Interstitial N paired with interstitial O in Ru [P63/mmc] (96-site cell, pair separation 4.14 Å, no common host neighbours, N with 6 and O with 4 Ru neighbours) was studied in r2SCAN, where its change in total relaxation volume on association of the two defects equals -0.1 Å³, its max. displacement of a matrix atom equals 0.39 Å, its net Bader charge of nitrogen equals -1.09 e, its minimum N-Ru distance equals 1.98 Å, its net Bader charge of oxygen equals -0.96 e and its minimum O-Ru distance equals 1.88 Å. A pair of substitutional Ti and F atoms on the Cu sublattice of Cu [Fm-3m] (supercell of 108 sites, pair distance 1.90 Å, ideal sites 2.53 Å apart, 4 shared host neighbours) was studied in r2SCAN, where its change in total relaxation volume on association of the two defects equals 1.4 Å³, its max. displacement of a matrix atom equals 0.17 Å, its net Bader charge of titanium equals 1.50 e, its minimum Ti-Cu distance equals 2.57 Å, its offset Δr(Ti) from the lattice site equals 0.10 Å and its net Bader charge of fluorine equals -0.74 e. The Cl_Mo–Cl_Mo defect pair in Mo [Im-3m] (108-site cell, d = 2.59 Å (sites 2.73 Å apart), no host neighbours in common) was studied in r2SCAN, where its change in total relaxation volume on association of the two defects equals 4.1 Å³, its max. displacement of a matrix atom equals 0.10 Å, its net Bader charge of chlorine equals -0.75 e, its minimum Cl-Mo distance equals 2.31 Å and its offset Δr(Cl) from the lattice site equals 0.74 Å.